Simulation summary

GFN1-xTB (tight binding) predicts that Ga2AlP3 in P3m1 (-1% biaxial strain in the (0001) plane) has a strain energy per atom of 2.135 meV atom⁻¹ and an average in-plane stress (σ_xx + σ_yy)/2 (tensile > 0) of -1.585 GPa.

GFN1-xTB (tight binding) gives CGe3Si6 in Cm (+3% uniaxial deformation along [001]) a strain energy per atom of 8.106 meV atom⁻¹ and an axial stress under uniaxial loading (tensile positive) of 4.205 GPa.

rev-vdW-DF2 gives Se2Te in R-3m (ε = +1.5% along [1-100], all other strain components zero) a strain energy per atom of 1.294 meV atom⁻¹ and an axial stress under uniaxial loading (tensile positive) of 1.062 GPa.

PET-OMAD-S (machine-learned potential) predicts that fluorite-type Al2Pt (ε = -3.6% along [001], all other strain components zero) has a strain energy per atom of 13.10 meV atom⁻¹ and an axial stress under uniaxial loading (tensile positive) of -6.850 GPa.

r²SCAN gives CdSe2Zn in P-4m2 ((001) in-plane biaxial strain of -2%) a strain energy per atom of 4.162 meV atom⁻¹ and an average in-plane stress (σ_xx + σ_yy)/2 (tensile > 0) of -1.279 GPa.

WC gives Cl6Cs2RbRh in Fm-3m (shear strain of +3% between the [110] and [001] directions) a strain energy per atom of 0.163 meV atom⁻¹ and a shear component of the stress tensor of 0.063 GPa.

optB88-vdW predicts that Ga2O3 in R3m ((0001)-plane biaxial strain: -1.5%, cell clamped out of plane) has a strain energy per atom of 7.372 meV atom⁻¹ and an average in-plane stress (σ_xx + σ_yy)/2 (tensile > 0) of -7.512 GPa.

HSE06 predicts that AuGaTe2 in I-42d (ε = +3.6% along [110], all other strain components zero) has a strain energy per atom of 9.531 meV atom⁻¹ and an axial stress under uniaxial loading (tensile positive) of 2.734 GPa.

MACE-MPA-0+D3(BJ) (machine-learned potential) predicts that Hf2S6Ti in P-3m1 ((0001) in-plane biaxial strain of -2%) has a strain energy per atom of 9.814 meV atom⁻¹ and an average in-plane stress (σ_xx + σ_yy)/2 (tensile > 0) of -3.970 GPa.

MS-B86bl gives BiLu2O6Sb in R3 ((0001) in-plane biaxial strain of +1%) (remark: doubtful) a strain energy per atom of 1.925 meV atom⁻¹ and an average in-plane stress (σ_xx + σ_yy)/2 (tensile > 0) of 1.959 GPa.

PBEsol gives CdTe2Zn in Pmm2 ((001) in-plane biaxial strain of +2%) a strain energy per atom of 3.763 meV atom⁻¹ and an average in-plane stress (σ_xx + σ_yy)/2 (tensile > 0) of 0.957 GPa.

PET-MAD-S 1.6+D3(BJ) (machine-learned potential) gives 2H-S2Sn (shear strain of +1.5% between the [1-100] and [0001] directions) a strain energy per atom of 0.203 meV atom⁻¹ and a shear component of the stress tensor of 0.169 GPa.

SevenNet-l3i5 (machine-learned potential) predicts that La2Fe2Al2C in C2/m (-0.8% biaxial strain in the (001) plane) has a strain energy per atom of 1.166 meV atom⁻¹ and an average in-plane stress (σ_xx + σ_yy)/2 (tensile > 0) of -1.259 GPa.

r²SCAN gives BGaNP in Pmc21 (ε = -3.6% along [100], all other strain components zero) a strain energy per atom of 17.22 meV atom⁻¹ and an axial stress under uniaxial loading (tensile positive) of -13.17 GPa.

PBEsol predicts that AgAs2Ga3Se2 in P-4m2 ((110) in-plane biaxial strain of +1.2%) has a strain energy per atom of 1.606 meV atom⁻¹ and an average in-plane stress (σ_xx + σ_yy)/2 (tensile > 0) of 0.931 GPa.

LDA gives rhombohedral Sb ((11-20) in-plane biaxial strain of -1%) a strain energy per atom of 1.705 meV atom⁻¹ and an average in-plane stress (σ_xx + σ_yy)/2 (tensile > 0) of -0.937 GPa.